r²SCAN ΔSCF predicts that a B dopant on a Si site paired with a Si antisite on the Hf site in HfSiO4 (space group I41/amd) (charge -1, atom: B with 4 O at 1.45 to 1.57 Å, part of the defect) (remark: such values missed their lab check, which had only other elements) has a ΔEB(B 1s) relative to B_Si (q = -1) of 0.38 eV, an initial-state contribution to the B 1s core-level shift relative to substitutional B on the Si site in charge state -1 of 0.32 eV and a final-state relaxation contribution to the B 1s BE shift (reference: B on the Si sublattice at charge -1) of 0.06 eV.
r²SCAN+rVV10 gives NF3/In0.5Ga0.5As(110), clean surface (coverage 0.69 per nm², reacted: split into NF2 (on As) and F (on Ga and In), 1 F-N bond opened) (remark: this method missed its lab check; the alloy is an ordered stand-in; other products may be lower) a reactive adsorption energy E_ads vs. gas-phase adsorbate (more negative = stronger binding) of -2.39 eV.
harmonic transition-state theory on optB88-vdW//rev-vdW-DF2 gives the reaction HCOOH* → HCOO* + H* on Ir(111) precovered with 2.5 Me-amd per nm² (1.61 nm² cell, Me-amd: N,N'-dimethylacetamidinate) (remark: the same calculation in rev-vdW-DF2 missed its lab check on clean surfaces' barriers; the barrier may be too high, as the path starts above the reactants' lowest state; any barrier to entering the layer is left out) a base-10 logarithm of the reaction probability per incident gas molecule at 300 °C, if not blocked by the layer of 0.0.
r²SCAN + T-matrix gives As at an interstitial site in Si (charge state +1) (remark: not checked against measurements) a f_res,min from the phonon scattering phase shifts, sharp or broad resonance of 2.1 THz.
HISS predicts that a vacancy of As next to interstitial H in zinc-blende GaAs (space group F-43m) (net spin 1 μB at charge +1 and 0 μB at charge 0) (remark: one charge is never the lowest (negative U); such values missed their lab check) has a Franck–Condon relaxation energy in charge state 0 after a vertical transition from charge state +1 of 0.77 eV.
rev-vdW-DF2 gives the reaction Al(N(CH3)2)(Me-amd)* → Al(N(CH3)2)* + Me-amd* on Al/Cu-terminated θ-CuAl2(101) (Me-amd: N,N'-dimethylacetamidinate) (remark: the saddle has no imaginary mode on a rigid slab) an Al-N bond length in the transition state (breaking bond) of 2.31 Å, a net atomic Bader charges summed over the adsorbate in the transition state of -0.80 e and a zero-point energy correction to the forward activation energy of -0.01 eV.
HSE06 ΔSCF on r²SCAN geometries predicts that Cl on O's site next to Zn on Al's site in alpha-Al2O3 (space group R-3c) (charge 0, atom: Cl with 3 Al at 2.13 to 2.23 Å, 1 Zn at 2.35 Å and 6 O at 2.69 to 2.75 Å, part of the defect) (remark: such values missed their lab check, which had only other elements) has a ΔEB(Cl 2p) relative to Cl_O (q = +1) of -0.80 eV.
optB88-vdW//rev-vdW-DF2 gives the reaction 3 HfCpCl3(g) + 5 NH3(g) → Hf3N4(s) + 3 CpH(g) + 3/2 H2(g) + 1/2 N2(g) + 9 HCl(g) (remark: this method missed its lab check, putting depositions too far uphill) a reaction energy (electronic) of 9.01 eV, a thermodynamic driving force as ΔG of reaction at 200 °C, each gas at 1 bar of 4.39 eV, a thermodynamic driving force as ΔG of reaction at 300 °C, each gas at 1 bar of 3.72 eV and a thermodynamic driving force as ΔG of reaction at 400 °C, each gas at 1 bar of 3.04 eV.
r²SCAN+rVV10 on r²SCAN geometries gives an Al atom dissolved interstitially in amorphous HfAl2O5 (charge state +3, EF at midgap, averaged over the lowest-energy site of each cell) (remark: not checked against measurements; a learned potential made the glass; the glass settled further in some cells) a solution energy relative to bulk Al of -3.45 eV and a solution energy with a gas-phase Al atom as reference of -7.19 eV.
PBEsol on r²SCAN+rVV10 geometries predicts that an MFM capacitor at V = 0 (film: Pca21 ZrO2 (111), both electrodes: Ru (0001)) (6 cation planes thick, hcp Ru strained to fit the film, abrupt single-domain model, polarization counted from cubic fluorite, with 1/2 O removed and 1/2 F added for each outermost cation at its top interface, polarized toward the top interface) (remark: not checked against measurements; includes any change in the interface's reconstruction) has an energy change from the stoichiometric interface (relative to O2 and F2 at 0 K, uncorrected) of -0.16 eV per O replaced.
binary-encounter-Bethe (BEB) theory on Hartree-Fock orbitals with an ωB97M-V threshold predicts that gaseous Pt(OH)(Me-amd) (name: (N,N'-dimethylacetamidinato)(hydroxo)platinum) (remark: not checked against measurements) has a total electron ionization cross section at 50 eV of 19.8 Å², a total electron ionization cross section at 70 eV of 21.3 Å², a total electron ionization cross section at 100 eV of 21.2 Å², a total electron ionization cross section at 200 eV of 17.3 Å², a total electron ionization cross section at 500 eV of 10.4 Å² and a total electron ionization cross section at 1000 eV of 6.40 Å².
rev-vdW-DF2 predicts that Ru(tmm)(CO)3* → Ru(CO)3* + tmm* on Ru(10-15) at a precoverage of 8.9 O per nm² (1.69 nm² cell, tmm: trimethylenemethane) (remark: the layer has a lower arrangement that the search missed; the layer rearranges into a higher form than its reference, and a lower one may exist; the search may have missed a lower arrangement of the layer) has a Ru-C bond length in the transition state (breaking bond) of 3.45 Å, a rigid-slab imaginary frequency at the first-order saddle point, given as a positive number of 82 1/cm, a net atomic Bader charges summed over the adsorbate in the transition state of -0.41 e and a zero-point energy correction to the forward activation energy of -0.06 eV.
PBEsol (partly with r²SCAN force constants) + T-matrix and Boltzmann transport gives a Cu dopant on a C site in zinc-blende SiC (q = +2, S = 1/2, n_def = 1 × 10²⁰ cm⁻³, no scattering by free electrons or holes) (remark: the same calculation in r2SCAN missed its lab check on dopants that give free carriers; leaves out scattering by the defect's spin or reorientation; rough, as its electronic state depends on the k-points; sensitive to a small gap between the defect's levels) a mean inverse phonon lifetime at 2 THz from the defect mass difference alone of 0.29 ns⁻¹, a mean inverse phonon lifetime at 3 THz from the defect mass difference alone of 1.9 ns⁻¹, a mean inverse phonon lifetime at 4 THz from the defect mass difference alone of 9.0 ns⁻¹, a mean inverse phonon lifetime at 6 THz from the defect mass difference alone of 140 ns⁻¹, a mean inverse phonon lifetime at 8 THz from the defect mass difference alone of 95 ns⁻¹ and a mean inverse phonon lifetime at 12 THz from the defect mass difference alone of 57 ns⁻¹.
B2GP-PLYP-D3(BJ)//ωB97X-D3(BJ) predicts that the gas-phase dissociative ionization e⁻ + ScH(iPr)2 → ScH(iPr)⁺ + iPr + 2 e⁻ (remark: not checked against measurements) has a thermodynamic threshold energy at 0 K of 8.32 eV.
optB88-vdW on rev-vdW-DF2 geometries predicts that an ordered monolayer of the phosphonic acid C18H39O3P (R-PO(OH)2 → RPO3* + H2, R = octadecyl) on bare Ni(111) (4.81 molecules per nm², 1 per cell) (remark: not checked against measurements; noisy by about 0.05 eV) has a work function Φ of the uncoated substrate of 5.38 eV.
r²SCAN+rVV10 predicts that an antipolar Pbca ZrO2 (211) slab in vacuum (5 cation layers) (indexed using lattice parameters 10.1, 5.3 and 5.1 Å, applied biaxial strain of -3%, nothing adsorbed) (remark: the same calculation in HSE06 missed its lab check; the k-mesh can miss a band edge) has an ionisation energy I from bulk Ev (mean of top and bottom faces) of 7.01 eV.